Q: What does PET-OMat-S (machine-learned potential) give for RhCo2 [P-3m1]?
A: The lowest optical phonon frequency at Γ (imaginary shown as negative) is 108.7 cm^-1.

Task: estimate the vdW-DF-cx result for matlockite-type BaFCl.
Answer: theoretical minimum direct band gap 5.830 eV

Q: What does GGA-PBE give for the (100) surface plane of Si3CGe2 [Imm2, orthorhombic] (film 3.6 angstroms in thickness)?
A: The E_vac − E_CBM is 4.09 eV.

Q: What does r2SCAN meta-GGA give for the (010) surface plane of ordered In0.5Ga0.25Al0.25Sb [Cm, monoclinic] (film 9.1 angstroms in thickness)?
A: The theoretical band gap E_g is 1.00 eV.